First-principles data

| formula | case | functional | remark | free energy rise between the two structures that determine the ωB97M-V barrier (25 °C) [kJ mol⁻¹] |
|---|---|---|---|---|
| breaking of the Zr-O bond in a cluster model of ZrO2, Zr(OH)3-OZr(OH)3, on reaction with HF2⁻ in the aqueous phase | 3 further explicit waters, etchant at 1 mol/L, a path on which the metal first binds the new group | B3LYP-D4/C-PCM | this method missed its lab check; the metal has fewer neighbors than in many solids, so may react far more easily than its film; the metal may hold too few waters; ωB97M-V's barriers on metals are below measured ones; forms with a further bridge, which can be much lower, were left out | 44.0 |